Computed values

Compound; Case; Method; Remark; Result
amorphous In-Ga-Zn oxide (In:Ga:Zn = 4:2:3); "O atom (bonded to 3 In and 1 Zn; 2.98 Å from the defect) at an O vacancy (charge 0; the missing O was bonded to 4 In; nearest metals In at 2.2 Å, In at 2.2 Å, In at 2.4 Å, In at 2.4 Å and In at 3.1 Å)"; HSE06 on r²SCAN geometries; "such values missed their lab check; a learned potential made the glass"; ¹⁷O quadrupolar coupling constant C_Q 3.56 MHz
amorphous oxide with a metal composition of In:Ga:Zn = 2:3:1; "O atom (bonded to 1 In and 2 Ga; 2.69 Å from the defect) at an O vacancy holding two H (charge 0; as two H on metals; the missing O was bonded to 2 In, 1 Ga and 1 Zn; nearest metals In at 1.8 Å, Ga at 2.1 Å, Zn at 2.4 Å, In at 2.4 Å and In at 3.4 Å)"; LAK on r²SCAN geometries; "such values missed their lab check; a learned potential made the glass"; ¹⁷O quadrupolar coupling constant C_Q 4.58 MHz
amorphous gallium-zinc oxide (1:5 Ga:Zn); O atom (bonded to 1 Ga and 3 Zn at 1.82 to 2.08 Å), pristine, quenched model 2; HSE06 on r²SCAN geometries; "such values missed their lab check; a learned potential made the glass"; ¹⁷O quadrupolar coupling constant C_Q -2.82 MHz
amorphous indium-gallium oxide (2:1 In:Ga); "O atom (bonded to 3 In; 3.98 Å from the defect) at interstitial H (charge +1; as a hydroxyl; nearest metals Ga at 2.5 Å, Ga at 2.6 Å, Ga at 2.6 Å, In at 2.8 Å and In at 2.9 Å)"; HSE06 on r²SCAN geometries; "such values missed their lab check; a learned potential made the glass"; ¹⁷O quadrupolar coupling constant C_Q 4.19 MHz
amorphous In-Ga-Zn oxide (In:Ga:Zn = 3:1:1); O atom (bonded to 1 Ga and 2 Zn at 1.79 to 1.94 Å) (the lower in coupling of 2 such), defect-free, quenched sample 4; LAK on r²SCAN geometries; "such values missed their lab check; a learned potential made the glass"; ¹⁷O quadrupolar coupling constant C_Q 4.20 MHz
low-density amorphous InGaZnO4 (5.53 g/cm³); O atom (bonded to 1 Ga and 2 Zn at 1.77 to 1.99 Å), pristine, quenched model 3; HSE06 on r²SCAN geometries; "such values missed their lab check; a learned potential made the glass; the sign means little, as η is near 1"; ¹⁷O quadrupolar coupling constant C_Q -5.06 MHz
amorphous indium-zinc oxide (5:1 In:Zn); "O atom (bonded to 3 In and 1 Zn; 3.66 Å from the defect) at interstitial H (charge -1; as H on metal; nearest metals Zn at 1.6 Å, In at 1.9 Å, In at 2.9 Å, Zn at 3.1 Å and In at 3.5 Å)"; r²SCAN; "such values missed their lab check; a learned potential made the glass; usually not the lowest form at this charge"; "¹⁷O quadrupolar coupling constant C_Q 3.95 MHz; η (EFG) 0.52"
am-Ga2O3; O atom (bonded to 3 Ga at 1.85 to 1.93 Å) (the lower in coupling of 2 such), pristine, quenched model 3; HSE06 on r²SCAN geometries; "such values missed their lab check; a learned potential made the glass"; ¹⁷O quadrupolar coupling constant C_Q 5.61 MHz
amorphous oxide with a metal composition of In:Ga:Zn = 4:1:1; "O atom (bonded to 4 In; 3.40 Å from the defect) at interstitial H (charge +1; as a hydroxyl; nearest metals Ga at 2.5 Å, In at 2.5 Å, In at 2.5 Å, Zn at 2.7 Å and In at 3.3 Å)"; LAK on r²SCAN geometries; "such values missed their lab check; a learned potential made the glass; the sign means little, as η is near 1"; ¹⁷O quadrupolar coupling constant C_Q 2.14 MHz
amorphous indium-zinc oxide (1:1 In:Zn); "O atom (bonded to 1 In and 2 Zn; 3.31 Å from the defect) at an O vacancy (charge +2; the missing O was bonded to 1 In and 3 Zn; nearest metals Zn at 2.0 Å, Zn at 2.2 Å, Zn at 2.5 Å, In at 2.6 Å and Zn at 3.4 Å)"; HSE06 on r²SCAN geometries; "such values missed their lab check; a learned potential made the glass"; ¹⁷O quadrupolar coupling constant C_Q 5.24 MHz
amorphous oxide with a metal composition of In:Ga:Zn = 2:1:1; "O atom (bonded to 2 In and 2 Zn; 3.20 Å from the defect) at an O vacancy holding one H (charge +1; as H on metal; the missing O was bonded to 2 In and 2 Zn; nearest metals Zn at 2.0 Å, In at 2.2 Å, In at 2.2 Å, Zn at 2.5 Å and Zn at 3.5 Å)"; r²SCAN; "such values missed their lab check; a learned potential made the glass"; "¹⁷O quadrupolar coupling constant C_Q -3.97 MHz; η (EFG) 0.34"
amorphous oxide with a metal composition of In:Ga:Zn = 1:2:1; "O atom (bonded to 2 In and 2 Zn; 3.56 Å from the defect) at an O vacancy holding one H (charge -1; as H on metal; the missing O was bonded to 3 Ga; nearest metals In at 1.6 Å, Zn at 1.7 Å, In at 2.6 Å, Ga at 2.7 Å and Zn at 3.9 Å)"; LAK on r²SCAN geometries; "such values missed their lab check; a learned potential made the glass; metals trap two of the electrons, and in HSE06 such forms are almost never as stable as charge +1"; ¹⁷O quadrupolar coupling constant C_Q 3.41 MHz
amorphous gallium-zinc oxide (2:1 Ga:Zn); "O atom (bonded to 3 Zn; 2.01 Å from the defect) at interstitial H (charge +1; as a hydroxyl; nearest metals Ga at 2.4 Å, Ga at 2.5 Å, Zn at 2.8 Å, Zn at 2.9 Å and Zn at 3.3 Å)"; LAK on r²SCAN geometries; "such values missed their lab check; a learned potential made the glass; includes a lasting rearrangement of the glass; the sign means little, as η is near 1"; ¹⁷O quadrupolar coupling constant C_Q -2.35 MHz
amorphous In-Ga-Zn oxide (In:Ga:Zn = 2:1:3); "O atom (bonded to 1 In and 3 Zn; 3.70 Å from the defect) at interstitial H (charge -1; as a hydroxyl; nearest metals Zn at 2.4 Å, Ga at 2.5 Å, In at 2.7 Å, In at 2.7 Å and In at 2.7 Å)"; r²SCAN; "such values missed their lab check; a learned potential made the glass; metals trap two of the electrons, and in HSE06 such forms are almost never as stable as charge +1; includes a lasting rearrangement of the glass"; "¹⁷O quadrupolar coupling constant C_Q -2.97 MHz; η (EFG) 0.73"
amorphous oxide with a metal composition of In:Ga:Zn = 2:2:1; "O atom (bonded to 1 In, 2 Ga and 1 Zn; 4.00 Å from the defect) at interstitial H (charge -1; as H on metal; nearest metals Ga at 1.8 Å, Zn at 1.9 Å, In at 2.0 Å, Ga at 3.3 Å and Zn at 3.7 Å)"; LAK on r²SCAN geometries; "such values missed their lab check; a learned potential made the glass; usually not the lowest form at this charge"; ¹⁷O quadrupolar coupling constant C_Q 4.22 MHz
amorphous oxide with a metal composition of In:Ga:Zn = 3:1:2; "O atom (bonded to 2 In and 1 Ga; 2.85 Å from the defect) at interstitial H (charge +1; as a hydroxyl; nearest metals Zn at 2.2 Å, Ga at 2.5 Å, Ga at 2.8 Å, Zn at 2.8 Å and In at 3.0 Å)"; r²SCAN; "such values missed their lab check; a learned potential made the glass"; "¹⁷O quadrupolar coupling constant C_Q 4.30 MHz; η (EFG) 0.22"
amorphous oxide with a metal composition of In:Ga:Zn = 5:1:3; "O atom (bonded to 4 In; 3.32 Å from the defect) at interstitial H (charge -1; as a hydroxyl; nearest metals Zn at 2.4 Å, In at 2.5 Å, In at 2.6 Å, In at 2.9 Å and In at 3.1 Å)"; HSE06 on r²SCAN geometries; "such values missed their lab check; a learned potential made the glass; it may ionize in a larger cell; metals trap two of the electrons, and in HSE06 such forms are almost never as stable as charge +1; includes a lasting rearrangement of the glass"; ¹⁷O quadrupolar coupling constant C_Q -2.70 MHz
amorphous indium-gallium oxide (1:5 In:Ga); "O atom (bonded to 3 Ga; 2.98 Å from the defect) at an O vacancy (charge +2; the missing O was bonded to 3 Ga; nearest metals Ga at 1.7 Å, Ga at 2.1 Å, Ga at 2.2 Å, Ga at 2.4 Å and Ga at 3.2 Å)"; r²SCAN; "such values missed their lab check; a learned potential made the glass"; "¹⁷O quadrupolar coupling constant C_Q 6.03 MHz; η (EFG) 0.04"
amorphous indium-gallium oxide (1:2 In:Ga); "O atom (bonded to 1 In and 2 Ga; 2.91 Å from the defect) at an O vacancy holding two H (charge +2; as one H on metal and a hydroxyl; the missing O was bonded to 4 Ga; nearest metals Ga at 1.8 Å, Ga at 2.0 Å, Ga at 2.2 Å, Ga at 2.2 Å and Ga at 3.3 Å)"; r²SCAN; "such values missed their lab check; a learned potential made the glass"; "¹⁷O quadrupolar coupling constant C_Q 5.51 MHz; η (EFG) 0.44"
amorphous oxide with a metal composition of In:Ga:Zn = 1:3:6; O atom (bonded to 1 Ga and 3 Zn at 1.83 to 2.04 Å), pristine, quenched model 3; HSE06 on r²SCAN geometries; "such values missed their lab check; a learned potential made the glass"; ¹⁷O quadrupolar coupling constant C_Q 2.79 MHz
amorphous oxide with a metal composition of In:Ga:Zn = 1:1:2; "O atom (bonded to 1 In, 1 Ga and 2 Zn; 3.21 Å from the defect) at an O vacancy (charge +2; the missing O was bonded to 2 In and 2 Zn; nearest metals In at 2.0 Å, Zn at 2.4 Å, In at 2.5 Å, Zn at 3.2 Å and Zn at 3.3 Å)"; r²SCAN; "such values missed their lab check; a learned potential made the glass; includes a lasting rearrangement of the glass"; "¹⁷O quadrupolar coupling constant C_Q -2.24 MHz; η (EFG) 0.52"
amorphous indium-gallium oxide (1:1 In:Ga); "O atom (bonded to 3 Ga; 3.03 Å from the defect) at an O vacancy holding one H (charge -1; as H on metal; the missing O was bonded to 3 In and 1 Ga; nearest metals Ga at 1.7 Å, In at 1.8 Å, In at 2.5 Å, Ga at 3.6 Å and Ga at 3.7 Å)"; HSE06 on r²SCAN geometries; "such values missed their lab check; a learned potential made the glass; metals trap two of the electrons, and in HSE06 such forms are almost never as stable as charge +1"; ¹⁷O quadrupolar coupling constant C_Q 5.79 MHz
amorphous In-Ga-Zn oxide (In:Ga:Zn = 5:1:6); O atom (bonded to 3 In and 1 Zn at 1.95 to 2.30 Å), defect-free, quenched sample 1; r²SCAN with semicore states; "such values missed their lab check; a learned potential made the glass"; ¹⁷O quadrupolar coupling constant C_Q 2.86 MHz
amorphous oxide with a metal composition of In:Ga:Zn = 1:3:2; "O atom (bonded to 1 In and 2 Zn; 3.81 Å from the defect) at an O vacancy holding one H (charge +1; as H on metal; the missing O was bonded to 2 Ga and 1 Zn; nearest metals Ga at 1.9 Å, Zn at 1.9 Å, Ga at 2.4 Å, Ga at 3.7 Å and Zn at 3.9 Å)"; HSE06 on r²SCAN geometries; "such values missed their lab check; a learned potential made the glass"; ¹⁷O quadrupolar coupling constant C_Q 4.47 MHz
amorphous gallium-zinc oxide (1:1 Ga:Zn); "O atom (bonded to 4 Zn; 2.89 Å from the defect) at an O vacancy (charge +2; the missing O was bonded to 1 Ga and 3 Zn; nearest metals Ga at 2.5 Å, Zn at 2.6 Å, Zn at 2.7 Å, Zn at 2.8 Å and Ga at 3.6 Å)"; r²SCAN; "such values missed their lab check; a learned potential made the glass; includes a lasting rearrangement of the glass"; "¹⁷O quadrupolar coupling constant C_Q 2.66 MHz; η (EFG) 0.72"